Simulation summary

| compound | system | theory | remark | mean initial-state In 1s BE shift of the 6 atoms with 4 O nearest neighbors (vs. the overall In mean) [eV] | mean initial-state In 1s BE shift of the 32 atoms with 5 O nearest neighbors (vs. the overall In mean) [eV] | mean initial-state In 1s BE shift of the 34 atoms with 6 O nearest neighbors (vs. the overall In mean) [eV] |
|---|---|---|---|---|---|---|
| amorphous In2O3 | 72 In atoms, defect-free quenched configuration #7 | r²SCAN | not checked against measurements; a learned potential made the glass | 0.22 | 0.05 | -0.09 |